| formula | space group | system | functional | remark | result |
|---|---|---|---|---|---|
| Nb | Im-3m | in shear on (110) along [001], other stresses relaxed | DFT-r2SCAN | - | ΔV/V_0 at shear strain γ = 1.4% 0.0 %; ΔV/V_0 at shear strain γ = 2.4% 0.0 % |
| InP (F-43m) with Y on 1.56% of the In sites (3.1×10²⁰ cm⁻³) | - | periodic array of neutral dopants, at the undoped r2SCAN+rVV10 lattice, no spin-orbit coupling | TASK on r2SCAN geometries | not checked against measurements | impurity scattering potential for electrons (rms matrix element times cell volume) at q = 0.93 Å⁻¹ and 0.88 eV from the conduction band edge 83 eV Å³ |